DFT results

Within GGA-PBEsol, ordered Ta0.5Nb0.5P in No. 1 (Imm2 atomic arrangement) is found to have a total energy with respect to the Pc-ordered phase of -0.530 meV/atom.

Within r2SCAN0, ordered Ta0.5Nb0.5Sb in No. 1 (Cm atomic arrangement) (remark: doubtful: it includes the strain energy of another functional's geometry) is found to have a total energy with respect to the Pc-ordered phase of 0.316 meV/atom.

ordered Mg0.25Zn0.75O in No. 9 was studied in r²SCAN, where its total energy with respect to the Pc-ordered phase equals 0.130 meV/atom.